First-principles data

PBE gives tetragonal strontium calcium hafnium oxide Sr2CaHf2O7 (space group #107) a formation enthalpy of -3.26 eV per atom.
revTPSS predicts that trigonal MnFe2 intermetallic (space group #164) (remark: doubtful: it includes the strain energy of another functional's geometry) has a formation enthalpy of 0.09 eV per atom.
PET-MAD-S 1.6 (machine-learned potential) predicts that monoclinic gallium aluminum antimonide GaAlSb2 (space group #8) has a formation enthalpy of 0.07 eV per atom.
SevenNet-0 (machine-learned potential) gives orthorhombic lead zirconium tin oxide Pb2ZrSnO6 (space group #25) a formation enthalpy of -1.94 eV per atom.